- SiGe4C (space group P3m1): r2SCAN electronic density of states near the Fermi level (within about 0.2 eV) 0.071 states/eV per atom
- Zn5SeTe4 (space group R-3m): PBEsol formation enthalpy -0.20 eV atom⁻¹
- Ti3VC2Si2 (space group P3m1), on the lattice of Ti3VC2Ge2: HSE06 theoretical band gap Eg 0.00 eV
- NaSrTeI (space group R3m): PET-OMAD-S (machine-learned potential) K0 17 GPa
- MnIr3 (space group Pm-3m): TPSS magnetic moment per atom 0.57 μB per atom
- RbIF6 (space group R-3m): PET-MAD-S 1.6 (machine-learned potential) lowest Γ-point phonon frequency excluding acoustic modes (imaginary reported as negative) -46.67 cm-1
- MgPbP2 (space group I-42d): PET-OMAD-S (machine-learned potential) shear modulus (VRH average) 19.88 GPa, polycrystalline Young's modulus (Hill) 52.80 GPa, elastic constant C11 65.82 GPa, elastic constant C12 43.02 GPa, elastic constant C13 43.41 GPa, elastic constant C33 69.19 GPa
- TaSiC2 (space group R3m): SCAN+rVV10 cell volume per atom 12.1 Å^3/atom
- CdHgZn4S2Te4 (space group C222): r2SCAN theoretical band gap Eg 0.92 eV
- Ba2InO3Br (space group P4/nmm), (001) biaxial strain, ε = -1%: PBEsol εs 22.7
- SrMgAg5 (space group I-4m2), +0.75% axial strain in the [001] direction: PET-OMAD-S (machine-learned potential) cell volume per atom 20.0 Å^3/atom
- Sr3Ca3SnS8 (space group R-3m), -3% axial strain in the [11-20] direction: PBEsol E_strain 5.164 meV/atom, applied uniaxial stress (σ > 0 for tension) -2.168 GPa